First-principles data

LDA predicts that a neutral As-on-Cd antisite in CdPbAs2 in I-42d (32-atom cell, from the pure elements) (remark: doubtful: it includes the strain energy of another functional's geometry) has an E_f of 1.29 eV.
r²SCAN gives Mn3Sn in Fm-3m (remark: not the ground state) a total magnetic moment per atom of 2.75 μB per atom.
optB88-vdW predicts that PtNi2 in Cmcm (remark: doubtful: it includes the strain energy of another functional's geometry) has a formation energy from the elements of -0.06 eV atom⁻¹.
HSE predicts that the point defect Al_Sn (5-fold site) in Ba2Ag4InSn3 in C222 (1 out of 9) has an energy of substitution of 0.49 eV.